CaPdAg<sub>4</sub> (F-43m); BLYP; formation energy: -0.29 eV per atom
RuCu (Amm2); optB86b-vdW; formation energy: 0.26 eV per atom
Cd<sub>2</sub>PtAg (P4/mmm); r2SCAN meta-GGA; formation energy: -0.23 eV per atom
RbLi2CuSe2 (I4mm); DFT (PBEsol); formation energy: -0.91 eV per atom
Cs2GeF4Br2 (I4/mmm); r2SCAN meta-GGA; formation energy: -2.45 eV per atom
TiTaMoAl (Pmmm); DFT (PBEsol) (remark: doubtful: it relaxed to a cell whose proportions differ from the given one's by over 8%); formation energy: -0.19 eV per atom
delafossite YCuO<sub>2</sub> (R-3m); DFT-LDA; formation energy: -2.61 eV per atom
Hf3BC3 (P4/mmm); r2SCAN meta-GGA; formation energy: -0.91 eV per atom
TiPd<sub>2</sub>In (Fm-3m); PET-OMat-S (machine-learned potential); formation energy: -0.57 eV per atom
CsRb<sub>3</sub>Br<sub>3</sub>I (Amm2); r2SCAN meta-GGA; formation energy: -2.02 eV per atom
InGaNAs (Pm); SevenNet-l3i5 (machine-learned potential); formation energy: 0.03 eV per atom
Sr<sub>5</sub>Mg (P-6m2); MS1; formation energy: 0.06 eV per atom
gallium vanadate (I4<sub>1</sub>/a); r2SCAN+D3(BJ) (remark: doubtful: it relaxed to a cell whose proportions differ from the given one's by over 8%); formation energy: -2.21 eV per atom
PbTi<sub>2</sub>O<sub>5</sub> (C2); r2SCAN+rVV10; formation energy: -2.89 eV per atom
MgYPdAu (F-43m); DFT (PBEsol); formation energy: -0.77 eV per atom
Ti<sub>3</sub>V<sub>3</sub>C<sub>5</sub>N (P4/mmm); MACE-MPA-0 (machine-learned potential); formation energy: -0.82 eV per atom
Ga<sub>3</sub>AlSb<sub>3</sub>As (Pm); r2SCAN meta-GGA; formation energy: -0.28 eV per atom
Sr<sub>2</sub>CaMg<sub>3</sub> (P4/mmm); SevenNet-0 (machine-learned potential); formation energy: -0.05 eV per atom
BeMgSe<sub>2</sub> (I-42d); DFT (PBEsol); formation energy: -0.97 eV per atom
Li2CdGeBr6 (R3); PET-OMat-S (machine-learned potential); formation energy: -1.16 eV per atom
K<sub>2</sub>BaCdBiSb (I2<sub>1</sub>2<sub>1</sub>2<sub>1</sub>); DFT (PBEsol); formation energy: -0.51 eV per atom
CuAg (P4/nmm); DFT-LDA; formation energy: 0.08 eV per atom
ScZnGaGe (Pmmm); mBEEF; formation energy: -0.46 eV per atom
Ag<sub>2</sub>ZnSnS<sub>2</sub>Se<sub>2</sub> (Fmm2); DFT-LDA; formation energy: -0.36 eV per atom